Simulation summary

cubic Ag(100) on cubic Li₂AgSb(100) by r2SCAN+rVV10 (remark: this method failed a lab check: work of separation) => work of separation 1.43 J m-2
trigonal AgScSe₂(10-10)/rhombohedral Al₆Ge₅(11-20) heterointerface by r2SCAN+rVV10 with HSE06 band edges => valence band offset ΔEv (positive if lower in Al₆Ge₅) -0.575 eV, conduction band offset ΔEc (positive if lower in Al₆Ge₅) -0.0314 eV
orthorhombic Ba₂ZnAs₂(010)/cubic ZrO₂(111) heterointerface by r2SCAN+rVV10 with HSE06 band edges => valence band offset ΔEv (positive if lower in ZrO₂) 3.27 eV, conduction band offset ΔEc (positive if lower in ZrO₂) -0.609 eV
cubic NbN(100) on tetragonal MgF₂(100) by r2SCAN+rVV10 (remark: this method failed a lab check: work of separation) => work of separation 1.06 J m-2
cubic Ir₃Ge₇(100) on tetragonal Mg₂NF(001) by r2SCAN+rVV10 => shortest nearest-neighbor distance across the interface 1.94 Å, interface dipole Δ 1.52 eV
orthorhombic Sr₃Sn₂O₇(100) on cubic SrTiO₃(100) by r2SCAN+rVV10 => work of separation 2.98 J m-2, shortest nearest-neighbor distance across the interface 1.95 Å, interface dipole Δ -2.69 eV
hexagonal WN(0001) on rhombohedral GeTe(11-20) by r2SCAN+rVV10 (remark: this method failed a lab check: work of separation) => work of separation 3.00 J m-2
monoclinic LaTaO₄(001)/tetragonal CuInS₂(110) heterointerface, lattice match 2 by r2SCAN+rVV10 with HSE06 band edges => valence band offset ΔEv (positive if lower in CuInS₂) -2.71 eV, conduction band offset ΔEc (positive if lower in CuInS₂) 1.10 eV
tetragonal CuGaS₂(101) on tetragonal SrS₂(100) by r2SCAN+rVV10 => work of separation 0.905 J m-2, shortest nearest-neighbor distance across the interface 2.16 Å, interface dipole Δ 0.699 eV
cubic Mg₃P₂(100)/cubic Si(100) heterointerface by r2SCAN+rVV10 with HSE06 band edges => valence band offset ΔEv (positive if lower in Si) -0.884 eV, conduction band offset ΔEc (positive if lower in Si) 0.232 eV
Sr(111) on W-ended WC(0001) (tungsten carbide structure) by r2SCAN+rVV10 => work of separation 1.97 J m-2, work of adhesion (capped at twice the metal surface energy) 0.859 J m-2, equilibrium contact angle 0 degrees, metal–substrate distance 3.00 Å
hexagonal Er(0001) on tetragonal ZnSnSb₂(101) by r2SCAN+rVV10 (remark: this method failed a lab check: work of separation) => work of separation 2.32 J m-2
MgGeAs2 (I-42d) by HSE06 => calculated Eg 1.57 eV
In(101) on MgWO4(010) (wolframite structure) by r2SCAN+rVV10 with HSE06 band edges => Schottky barrier height for electrons 0.664 eV
Mg(OH)₂/PtSe₂ bilayer by r2SCAN+rVV10 => E_bind 13.4 meV/Å², d_int 2.37 Å, interface dipole Δ -0.311 eV
orthorhombic SrCaGe(001)/cubic SrO(100) heterointerface by r2SCAN+rVV10 with HSE06 band edges => valence band offset ΔEv (positive if lower in SrO) 3.79 eV, conduction band offset ΔEc (positive if lower in SrO) -0.127 eV
tetragonal ZnGa₂Te₄(100)/tetragonal Pb₂ZrTiO₆(110) [perovskite (100)] heterointerface by r2SCAN+rVV10 with HSE06 band edges => valence band offset ΔEv (positive if lower in Pb₂ZrTiO₆) 0.121 eV
SrSc2Te4 (Pnma) by r²SCAN => shear modulus μ 25 GPa, Young's modulus 64 GPa
rhombohedral RbTbS₂(10-11)/tetragonal SnO₂(100) heterointerface by r2SCAN+rVV10 with HSE06 band edges (remark: 4f levels left out) => valence band offset ΔEv (positive if lower in SnO₂) 2.39 eV, conduction band offset ΔEc (positive if lower in SnO₂) 2.66 eV
Cmc21 Si2N2O(110) on Pnma Sr3SiO(010) by r2SCAN+rVV10 => work of separation 2.88 J m-2, shortest nearest-neighbor distance across the interface 1.62 Å, interface dipole Δ 2.73 eV
rhombohedral RbLaS₂(0001) on rhombohedral SbI₃(0001) by r2SCAN+rVV10 => work of separation 0.189 J m-2, shortest nearest-neighbor distance across the interface 3.79 Å, interface dipole Δ -1.60 eV
MoTeSe/MoTe₂ bilayer by r2SCAN+rVV10 with HSE06 band edges => conduction band offset ΔEc (positive if lower in MoTe₂) -0.392 eV
film of cubic Cu(111) on cubic K₂Se(111), lattice match 2 by r2SCAN+rVV10 with HSE06 band edges (remark: this method failed a lab check: a barrier's change between two metals on one substrate) => Schottky barrier height for electrons -0.00915 eV, Schottky barrier height for holes 2.97 eV
cubic NdPt₂(100) on tetragonal ZnGa₂Se₄(100) by r2SCAN+rVV10 (remark: this method failed a lab check: work of separation) => work of separation 2.16 J m-2
RhSi on SiGe(001) by r2SCAN with HSE06 band edges => Schottky barrier height for electrons 0.841 eV, Schottky barrier height for holes 0.193 eV
film of orthorhombic Ru₄Si₃(010) on rhombohedral CdCN₂(01-12) by r2SCAN+rVV10 with HSE06 band edges (remark: this method failed a lab check: a barrier's change between two metals on one substrate) => Schottky barrier height for electrons 1.80 eV, Schottky barrier height for holes 1.79 eV
cubic TiN(100) on cubic Li₂Te(110) by r2SCAN+rVV10 (remark: this method failed a lab check: work of separation) => work of separation 0.445 J m-2
SrNi9P5 (P63/mmc) by r²SCAN => mass density 6.63 g cm⁻³, energy relative to competing phases -33 meV/atom, cohesion energy 4.74 eV/atom, DOS at EF 0.54 per eV per atom
tetragonal Cu₂CdSiTe₄(110) on orthorhombic Si₂CN₄(100) by r2SCAN+rVV10 => work of separation 0.448 J m-2, shortest nearest-neighbor distance across the interface 1.91 Å, interface dipole Δ -0.129 eV
film of cubic HfN(100) on tetragonal HfSiO₄(101), lattice match 2 by r2SCAN+rVV10 with HSE06 band edges (remark: this method failed a lab check: a barrier's change between two metals on one substrate) => Schottky barrier height for electrons 2.40 eV, Schottky barrier height for holes 4.89 eV
R-3c LaAlO3(01-12) on I-43d Sc4C3(100) by r2SCAN+rVV10 => shortest nearest-neighbor distance across the interface 1.92 Å
β-Al₀.₇₅In₀.₅Ga₀.₇₅O₃/β-Ga₂O₃ heterostructure on β-Ga₂O₃(001) by a dielectric-dependent hybrid + SOC => conduction band offset ΔEc (positive if lower in β-Al₀.₇₅In₀.₅Ga₀.₇₅O₃) -0.0611 eV, calculated bandgap of β-Al₀.₇₅In₀.₅Ga₀.₇₅O₃ 4.99 eV, calculated bandgap of β-Ga₂O₃ 5.04 eV